Compound  Symmetry  System  Theory  Result  experimental value
Fe5Zr  F-43m, cubic  double counting: fixed, kelvin: 600  PBEsol+DMFT at 600 K with a fixed double counting, paramagnetic  DMFT spectral gap in the paramagnetic state 0.0 eV; maximum persistent local moment μ_loc (one Cartesian component, paramagnetic DMFT) 2.6 Bohr magnetons; largest instantaneous local magnetic moment along one axis from DMFT 2.79 Bohr magnetons  -
YAu9  P4/m  -  r²SCAN  density 16.76 g/cm³; energy relative to competing phases 22 meV atom⁻¹; E_coh 3.78 eV atom⁻¹; density of states at the Fermi level 0.30 per eV per atom  -
Fe2CaP2  I4/mmm, tetragonal  -  r2SCAN+rVV10  ΔEf -0.75 eV atom⁻¹  -
Rh4GdLiB4  F222, orthorhombic  -  r²SCAN  magnetization M 0.00 Bohr magnetons per atom  -
CrBrCl  Cmc21, orthorhombic  -  r2SCAN+rVV10  calculated energy band gap 1.12 eV  -
NaB3O5  P21  -  r²SCAN  ΔEf -2.53 eV atom⁻¹  Na2B6O10 (phase not stated): formation enthalpy = -4580.6 kJ/mol
V2Cd3O8  C2/m, monoclinic  -  r²SCAN  atomic volume 13.2 A^3/atom  -
HfCo5  P6/mmm  -  r²SCAN  magnetization M 1.25 Bohr magnetons per atom  -